{"compound": "ytterbium bismuth oxide (Yb₄Bi₂O)", "space_group": "I4/mmm, no. 139", "method": "r2SCAN+D4", "electron effective mass [m_e]": 0.16}
{"compound": "C₅FeSe₅", "space_group": "C2/c, no. 15", "method": "EV93", "electron effective mass [m_e]": 3.59}
{"compound": "H₈N₂ClF", "space_group": "F4̄3m, no. 216", "system": "at 2.5 GPa", "method": "MS2", "electron effective mass [m_e]": 0.44}
{"compound": "CsPo", "space_group": "Pbam, no. 55", "system": "+3% biaxial strain in the (001) plane, other dimensions held", "method": "TASK", "electron effective mass [m_e]": 1.34}
{"compound": "thionyl chloride", "space_group": "P2₁/c, no. 14", "method": "rev-vdW-DF2", "remark": "doubtful", "electron effective mass [m_e]": 3.48}
{"compound": "CdTiSeO₆", "space_group": "P3̄1c, no. 163", "method": "PBEsol", "electron effective mass [m_e]": 0.51}
{"compound": "Al₆TeSe₂S₃", "space_group": "P3m1, no. 156", "method": "rev-vdW-DF2", "electron effective mass [m_e]": 0.51}
{"compound": "ordered Cs₂PdTe₁.₅Se₀.₅", "space_group": "C2/m, no. 12", "system": "Cm order with 0% unlike pairs", "method": "optPBE-vdW", "electron effective mass [m_e]": 0.71}
{"compound": "gallium vanadium oxide (Ga₃VO₇)", "space_group": "R3m, no. 160", "method": "r²SCAN", "remark": "doubtful", "electron effective mass [m_e]": 5.16}
{"compound": "ordered MgS₀.₂₅Se₀.₇₅", "space_group": "Amm2, no. 38", "system": "+2.4% biaxial strain in the (001) plane", "method": "r²SCAN", "electron effective mass [m_e]": 0.24}
{"compound": "PbCdSe2", "space_group": "P63mc", "system": "-1.5% uniaxial strain along [11-20]", "method": "GLLB-SC", "remark": "doubtful", "electron effective mass [m_e]": 0.30}
{"compound": "ordered BeSn₀.₅Ge₀.₅P₀.₅As₁.₅", "space_group": "P1, no. 1", "method": "HSE06", "electron effective mass [m_e]": 0.32}
{"compound": "AlSiO₃", "space_group": "P3̄1m, no. 162", "system": "+1.5% biaxial strain in the (0001) plane", "method": "PBEsol", "electron effective mass [m_e]": 0.46}
{"compound": "C₂₀H₁₂As₄S₄", "space_group": "C2/c, no. 15", "method": "PBEsol+D3(BJ)", "remark": "doubtful", "electron effective mass [m_e]": 2.31}
{"compound": "MgSnPSb", "space_group": "I2₁2₁2₁, no. 24", "method": "HSE06", "electron effective mass [m_e]": 0.12}
{"compound": "phosphorus oxybromide", "space_group": "Pmn2₁, no. 31", "method": "MVS", "remark": "doubtful", "electron effective mass [m_e]": 2.03}
{"compound": "triclinic silver dimolybdate", "system": "+2% biaxial strain in the (100) plane, other dimensions held", "method": "HSE06", "electron effective mass [m_e]": 1.97}
{"compound": "magnesium mercury beryllium telluride (MgHg₂Be₂Te₅)", "space_group": "I4̄m2, no. 119", "method": "revTPSS", "electron effective mass [m_e]": 0.11}
{"compound": "C₉H₄Cl₃IO", "space_group": "P1̄, no. 2", "method": "r2SCAN+D3(BJ)", "remark": "doubtful", "electron effective mass [m_e]": 2.50}
{"compound": "C₂HgN₂", "space_group": "I4̄2d, no. 122", "system": "at 4 GPa", "method": "rev-vdW-DF2", "electron effective mass [m_e]": 1.10}
{"compound": "ordered CdSe₀.₂Te₀.₈", "space_group": "I4̄, no. 82", "method": "GLLB-SC", "electron effective mass [m_e]": 0.09}
{"compound": "SrBi2O4", "space_group": "C2/m", "method": "rev-vdW-DF2", "electron effective mass [m_e]": 0.45}
{"compound": "BaSrHgP2", "space_group": "Cmc21", "method": "LMBJ", "electron effective mass [m_e]": 0.28}
{"compound": "magnesium metasilicate ilmenite", "system": "-4.5% uniaxial strain along [1-100]", "method": "HSE06", "electron effective mass [m_e]": 0.41}
{"compound": "potassium magnesium fluoride (KMg₂F₅)", "space_group": "Immm, no. 71", "system": "on the lattice of KCd2F5", "method": "r²SCAN", "electron effective mass [m_e]": 0.53}
{"compound": "lanthanum tantalate", "space_group": "Pbca, no. 61", "system": "+2.4% biaxial strain in the (001) plane, other dimensions held", "method": "PBEsol", "electron effective mass [m_e]": 0.77}
{"compound": "SrSiVSbO₈", "space_group": "P3, no. 143", "method": "HSE06", "electron effective mass [m_e]": 0.76}
{"compound": "Gd2S3-type yttrium oxide", "system": "+0.8% biaxial strain in the (001) plane", "method": "r²SCAN", "electron effective mass [m_e]": 0.70}
{"compound": "ordered In₀.₂₅Ga₀.₇₅P₀.₅As₀.₅", "space_group": "R3m, no. 160", "system": "at 8 GPa", "method": "PBEsol", "remark": "doubtful", "electron effective mass [m_e]": 0.19}
{"compound": "hexaiodobenzene", "space_group": "P2₁/c, no. 14", "system": "-2.25% biaxial strain in the (001) plane, other dimensions held", "method": "HSE06+D3", "electron effective mass [m_e]": 0.61}
{"compound": "ordered Mg₀.₆Zn₀.₄Se₀.₄Te₀.₆", "space_group": "Imm2, no. 44", "method": "PBEsol", "electron effective mass [m_e]": 0.15}
{"compound": "cesium potassium rhodium fluoride (Cs₂KRhF₆)", "space_group": "Fm3̄m, no. 225", "method": "PBEsol", "electron effective mass [m_e]": 2.08}